Simulation summary

[r2SCAN+rVV10] ScLa2K3S6 (space group C2/m, No. 12): energy separation between the two highest valence bands = 0.00 eV
[r2SCAN+rVV10] C12H12N2O2 (space group C2/c, No. 15): energy separation between the two highest valence bands = 0.00 eV
[r2SCAN] Nd2PrLaO4Se3 (space group Amm2, No. 38): energy separation between the two highest valence bands = 0.01 eV
[r2SCAN] MoBiO4F (space group P21/c, No. 14): energy separation between the two highest valence bands = 0.00 eV
[r2SCAN] RaGe6N8 (space group Imm2, No. 44): energy separation between the two highest valence bands = 0.15 eV
[r2SCAN+rVV10] K2SiS3 (space group P-1, No. 2): energy separation between the two highest valence bands = 0.02 eV
[r2SCAN+rVV10] BaLaBr5 (space group C2/c): energy separation between the two highest valence bands = 0.25 eV
[r2SCAN] BaBiZnF7 (space group P21/c): energy separation between the two highest valence bands = 0.00 eV
[r2SCAN+rVV10] InRbI3 (space group P-1, No. 2): energy separation between the two highest valence bands = 0.30 eV
[r2SCAN+rVV10] Hg3Cs2Se4 (space group Ibam, No. 72): energy separation between the two highest valence bands = 0.00 eV
[r2SCAN] orthorhombic Y2W3O12 (space group Pbcn): energy separation between the two highest valence bands = 0.00 eV
[r2SCAN+rVV10] Tb2PmRb3Te6 (space group C2/m, No. 12): energy separation between the two highest valence bands = 0.00 eV
[r2SCAN+rVV10] HgKI3 (space group Pna21, No. 33): energy separation between the two highest valence bands = 0.05 eV
[r2SCAN+rVV10] Fr2SnAt2Cl2 (space group I4/mmm): energy separation between the two highest valence bands = 1.13 eV
[r2SCAN+rVV10] Hg2MgTe3 (space group Cc, No. 9): energy separation between the two highest valence bands = 0.00 eV
[r2SCAN] Th2Cu3K3S7 (space group Cmcm, No. 63): energy separation between the two highest valence bands = 0.00 eV
[r2SCAN+rVV10] ThLi2Rb2Te4 (space group C2/m, No. 12): energy separation between the two highest valence bands = 0.01 eV
[r2SCAN] AgGeO5As (space group C2/c, No. 15): energy separation between the two highest valence bands = 0.11 eV
[r2SCAN] KIrBeH6 (space group P312): energy separation between the two highest valence bands = 0.00 eV
[r2SCAN+rVV10] GaTlLi2Se4 (space group I-4, No. 82): energy separation between the two highest valence bands = 0.00 eV
[r2SCAN+rVV10] Tl2RbBr3 (space group Immm, No. 71): energy separation between the two highest valence bands = 0.33 eV
[r2SCAN+rVV10] Sn2MgPbBr8 (space group P2/m, No. 10): energy separation between the two highest valence bands = 0.14 eV
[r2SCAN+rVV10] HfP2O6F2 (space group P-3m1, No. 164): energy separation between the two highest valence bands = 0.34 eV
[r2SCAN+rVV10] Pb3Po2Br2 (space group C2/m): energy separation between the two highest valence bands = 0.68 eV
[r2SCAN+rVV10] BiRbSeS (space group R3m, No. 160): energy separation between the two highest valence bands = 0.48 eV
[r2SCAN+rVV10] C11H15N3O7 (space group P-1): energy separation between the two highest valence bands = 0.01 eV
[r2SCAN+rVV10] SnBaS3 (space group C2/c, No. 15): energy separation between the two highest valence bands = 0.07 eV
[r2SCAN+rVV10] C12H10BrNO (space group P-1, No. 2): energy separation between the two highest valence bands = 0.00 eV
[r2SCAN+rVV10] Mg3HgTe4 (space group P-43m): energy separation between the two highest valence bands = 0.00 eV
[r2SCAN+rVV10] SnRaK2Po4 (space group I-42m, No. 121): energy separation between the two highest valence bands = 0.21 eV
[r2SCAN] BiBa2KO5 (space group Immm, No. 71): energy separation between the two highest valence bands = 0.03 eV
[r2SCAN+rVV10] Cd4Te3S (space group Pmm2, No. 25): energy separation between the two highest valence bands = 0.06 eV